DFT results

Q: What does r2SCAN give for CaTi2Te5 (P21/m) (remark: the magnetic order is undecided)?
A: The largest atomic magnetic moment is 0.10 μB, the magnetisation μ0M is 0.00 T, the magnitude of the spin polarization at the Fermi level is 23 % and the lowest energy among non-FM spin configurations, referenced to FM is 1 meV per magnetic atom.